Computed values

Formula	Symmetry	System	Functional	Remark	Thermopower at 900 K for a doping level of 1e+18 cm⁻³ [uV/K]	Thermopower at 900 K for a doping level of 1e+19 cm⁻³ [uV/K]	Thermopower at 900 K for a doping level of 1e+20 cm⁻³ [uV/K]	Thermopower at 900 K for a doping level of 1e+21 cm⁻³ [uV/K]
GaGeTe	R-3m	conduction electrons	r2SCAN + SOC	The undoped crystal's own electrons and holes change the coefficient by 10 μV/K or more up to 10¹⁸ per cm³ at 600 K and up to 10¹⁹ at 900 K, and the second set's often at heavier doping and lower temperature too. Those values hang on the gap, and on giving electrons and holes the same relaxation time. r2SCAN usually makes a gap too narrow. HSE06 gives these bands a gap of 0.80 eV	-182	-378	-227	-66